Computed values

* cubic ScAgCd2 (space group Fm-3m), -0.8% equibiaxial strain in (111): HSE06 hybrid DFT calculated bandgap 0.0 eV
* monoclinic Hf2PtSe3STe2 (space group Cm), +3% equibiaxial strain in (001): HSE06+D3(BJ) calculated lowest direct bandgap 1.223 eV
* NbRhIr2 (space group P4/mmm), on the lattice of NbRhCo2: r2SCAN meta-GGA N(E) within ~0.2 eV of EF 0.317 states/eV per atom, average Fermi velocity 7.716 10⁵ m/s, intraband plasma frequency ωp (isotropic average) 6.642 eV, in-plane Drude plasma frequency 6.755 eV, c-axis Drude plasma frequency 6.411 eV, (ρλ)_avg over directions 9.725 10⁻¹⁶ Ω m²
* monoclinic Al2B4AsP3Sb2 (space group Cm): r2SCAN meta-GGA E_f -0.1 eV atom⁻¹
* orthorhombic Sr6Mg3Zn2Cu (space group Cmmm): PET-MAD-S 1.6 (machine-learned potential) E_f -0.1 eV atom⁻¹
* rhombohedral AuCNS (space group R3m): rev-vdW-DF2 (remark: without LO-TO splitting) highest Γ-point phonon frequency 2115 cm⁻¹
* trigonal InGaAl2N4 (space group P3m1): DFT (PBEsol) E_f -0.8 eV atom⁻¹
* triclinic BaAu2SiO3Se (space group P1): DFT (PBEsol) mean atomic volume 19 Å^3/atom
* rhombohedral InGa5AlAs7 (space group R3m): DFT (PBEsol) E_f -0.3 eV atom⁻¹
* tetragonal In2GeO (space group I-42d): HISS N(E) within ~0.2 eV of EF 0.060 states/eV per atom
* monoclinic Ga4In (space group C2/m): DFT (PBEsol) B0 47 GPa
* monoclinic KLaTi2O6 (space group C2/m): DFT-LDA calculated lowest direct bandgap 3.383 eV
* tetragonal La2ScAg3 (space group P4/mmm): PET-OMat-S (machine-learned potential) lowest Γ-point phonon frequency excluding acoustic modes (imaginary reported as negative) 49.30 cm⁻¹
* tetragonal Au2GaAlSe4 (space group I-42m): r2SCAN+D4+SOC E_f -0.4 eV atom⁻¹
* monoclinic MnCo2Ni2 (space group C2/m): PBEsol+DMFT long-time d-shell moment in the paramagnet (maximum over sites) 2.627 μB, instantaneous d-shell moment (maximum over sites) 3.076 μB
* trigonal PdAuCuSn2 (space group P3m1): HSE06 hybrid DFT calculated bandgap 0.0 eV